Computed values

Q: What does DFT (r2SCAN) give for Sn at the vanadium position (Sn_{V}) in V2N (divanadium nitride) in P-31m (chemical-potential range limited by precipitation of the pure elements or by vacancies forming spontaneously, without other compounds as competing phases) (remark: not checked against measurements)?
A: The heat of solution of bulk tin at the V-rich limit is 4.44 eV and the heat of solution of bulk tin at the N-rich limit is 2.79 eV.

Q: What does r2SCAN on HSE06 geometries give for the Cl–F complex (Cl_{O}–F_{O}) in α-alumina (charge -1, spin 1/2, about C1 symmetry, nucleus: Al with 1 F at 1.80 Å, 2 O at 1.87 to 1.94 Å and 1 Cl at 2.43 Å, part of the defect and with the most spin) (remark: this charge is never the stable one)?
A: The quadrupole coupling constant C_Q(²⁷Al) is -7.93 MHz and the net unpaired spin inside the atomic Voronoi polyhedron is 0.260 electrons.

Q: What does r2SCAN+rVV10 give for the Ru(10-10) surface carrying 4.4 adsorbed bromine atoms per nm², with no termination before adsorption (cell area 0.92 nm²) (remark: r2SCAN+rVV10's magnetism here may be an artefact; this method missed its lab check on level shifts)?
A: The WF is 5.21 eV and the change in work function from the unmodified surface is 0.35 eV.

Task: estimate the r2SCAN on HSE06 geometries result for substitutional Os (Os_{C}) in C (carbon) in Fd-3m (q = -1, S = 1/2, approximately C_3v symmetry).
Answer: total spin population on the C atoms 0.77 electrons and total spin population on the Os atoms 0.23 electrons